Within r2SCAN, an O atom (bonded to 2 In and 2 Ga; 2.80 Å from the defect) at an O vacancy (charge +2; the missing O was bonded to 2 In and 1 Ga; nearest metals In at 2.1 Å, Ga at 2.2 Å, In at 2.5 Å, In at 2.9 Å and In at 3.1 Å) in In-Ga-O in the amorphous phase (In:Ga at. ratio 1:2) (remark: not checked against measurements; a learned potential made the glass; includes a lasting rearrangement of the glass; without the cell's charged background, about 0.2 eV higher per unit of positive charge; with the core hole its sign may differ) is found to have an initial-state O 1s binding-energy shift (relative to its element's mean in the defect-free film) of -0.07 eV and an initial-state O 1s binding-energy shift (relative to the same atom without the defect) of 0.11 eV.
Within rev-vdW-DF2//r²SCAN+rVV10, the reaction I* + H* → HI(g) (recombinative desorption) at facing atoms of two dimer rows (Si-I and Ge-H) on Si(001)-(2×1) with no spectator adsorbates around the reaction site (lateral cell area of 2.36 nm²) (remark: not checked against measurements; a state with two lone dangling bonds may have a lower, spin-polarized form) is found to have a reaction energy (to the separated products) of 1.88 eV.
An O atom (bonded to 2 In and 1 Ga; 3.69 Å from the defect) at interstitial H (charge +1; as a hydroxyl; nearest metals Zn at 2.4 Å, Zn at 2.5 Å, In at 2.6 Å, Ga at 2.6 Å and Ga at 2.8 Å) in non-crystalline In–Ga–Zn oxide with [In]:[Ga]:[Zn] = 4:1:1 was studied in LAK on r²SCAN geometries (remark: such values missed their lab check; a learned potential made the glass), where its quadrupole coupling C_Q of ¹⁷O equals 5.29 MHz.
Within PBEsol on HSE06 geometries, Ag on C's site in C (space group Fd-3m) (charge +2, spin 1/2, about C3v symmetry, nucleus: Ag with 12 C at 1.89 to 2.56 Å, part of the defect, 1.89 Å from the atom with the most spin) (remark: transition-metal guests' couplings missed their lab check; the orbital term is left out, and may be large) is found to have an axial ¹⁰⁷Ag hyperfine coupling b (A∥ = a + 2b) of -33.9 MHz.